ScRu2BP (Cmcm) by MACE-MPA-0 (machine-learned potential) -> G_VRH 40.51 GPa, Young's modulus (Voigt–Reuss–Hill average) 113.0 GPa, Poisson's ratio ν_H in the Hill approximation 0.395, polycrystalline P-wave velocity 5.930 km s⁻¹, polycrystalline transverse sound velocity 2.468 km s⁻¹, elastic Debye temperature θ_D 341.5 K
HgSnAs2 (Cm) by PBEsol (remark: doubtful: it relaxed to a cell whose proportions differ from the given one's by over 8%) -> formation enthalpy 0.04 eV per atom